First-principles data

individual Ti atom on the (100) surface of Cu / PBEsol (remark: the same calculation in r2SCAN+rVV10 missed its lab check on metal adatoms) / E_ads (vs. isolated atom, negative = bound): -4.133 eV